First-principles data

Task: estimate the HISS result for In2SbN [P-4m2] (remark: doubtful: it includes the strain energy of another functional's geometry).
Answer: mixing energy relative to InSb and InN in the F-43m structure 471.4 meV atom⁻¹

Q: What does PET-OMAD-S (machine-learned potential) give for In4SbN3 [P-43m]?
A: The mixing energy relative to InSb and InN in the F-43m structure is 294.3 meV atom⁻¹.